Computed values

non-crystalline SiO₂ with 4.1 surface OH groups per square nanometer, reaction O-[C4H12NSi]* + Ti(NMe2)4 → O-Ti(NMe2)3* + [C4H12NSi]NMe2 (Ti(NMe2)4 = tetrakis(dimethylamido)titanium) at a full inhibitor layer of bis(dimethylamino)dimethylsilane (bound by SiMe2(NMe2)2 + H* → SiC4H12N* + C2H7N; 2.1 per nm²), less one molecule per cell,, in-plane cell area 1.45 nm², pressure of the gas 10 Pa; transition-state theory on ωB97M-V//r²SCAN+rVV10 (remark: not checked against measurements; a higher saddle may lie on the way; an unconfirmed saddle; one patch of a glass that a learned potential made; the reference layer relaxed to a lower form; the slab has a lower form; with estimated vibrations); base-10 logarithm of the per-site net rate in s⁻¹ at 150 °C, assuming no competing reactions -11.2; base-10 logarithm of the per-site net rate in s⁻¹ at 250 °C, assuming no competing reactions -9.7; base-10 logarithm of the per-site net rate in s⁻¹ at 350 °C, assuming no competing reactions -8.6
on Ir(111), the step SiH₂OC(CH₃)(CHC(CH₃)(O))(a) → acac(a) + SiH₂(a), acac: acetylacetonate; harmonic transition-state theory on r²SCAN+rVV10//rev-vdW-DF2 (remark: the same calculation in rev-vdW-DF2 missed its lab check on barriers; a pose with a barely broken bond is lower; only an estimate, as no saddle converged; further bonds break past the saddle); base-10 logarithm of the forward reaction rate constant in s⁻¹ at 200 °C 11.6; base-10 logarithm of the forward reaction rate constant in s⁻¹ at 300 °C 12.0; base-10 logarithm of the forward reaction rate constant in s⁻¹ at 400 °C 12.3
cubic SiC (F4̄3m), As substituting for C at an intrinsic stacking fault (ISF) on (111), charge state +1; HSE06 on r²SCAN geometries (VASP) (remark: not checked against measurements; uncertain by about 0.01 eV from the potential step across the fault); dopant segregation energy at the site closest to the fault plane, taken from the side of the polar fault with the lower dopant energy, negative values meaning segregation is favored 0.146 eV; dopant segregation energy at the most favorable site near the fault, taken from the side of the polar fault with the lower dopant energy, negative values meaning segregation is favored -0.051 eV
gas-phase reaction VCp2 + HF → VCpF + CpH; PBE0-D3(BJ); imaginary frequency of the transition state (absolute value) 919 cm^-1; F-H distance of the breaking bond at the TS 1.181 Å; V-C distance of the breaking bond at the TS 3.027 Å; interatomic distance between carbon and hydrogen in the transition state, for the bond that forms 1.368 Å; interatomic distance between vanadium and fluorine in the transition state, for the bond that forms 2.030 Å